First-principles data

reconstructed amorphous SiO2 with F, one impact of a neutral 25 eV Ar atom, incident along the normal, aimed at a point 0.1 Å from the highest atom, which is F, on a line that passes 0.10 Å from F 0.8 Å above the top and 1.02 Å from Si 0.4 Å below the top, slab at 0 K, depths below the host's highest atom, negative above it by r2SCAN molecular dynamics (remark: one trajectory, not a mean; a learned potential made the glass) => projectile d_NN (t = 1.2 fs) 3.22 angstrom, projectile d_NN (t = 7.1 fs) 2.57 angstrom, projectile d_NN (t = 13.1 fs) 1.94 angstrom, projectile d_NN (t = 20 fs) 1.54 angstrom, projectile d_NN (t = 41.5 fs) 2.89 angstrom, projectile d_NN (t = 74.8 fs) 3.09 angstrom